HSE06 run on SmBiO2Br2 in P4mm (remark: 4f levels left out) finished: computed VBM–CBM gap = 3.23 eV
HSE06 run on TaHTe2 in R3m finished: computed VBM–CBM gap = 1.83 eV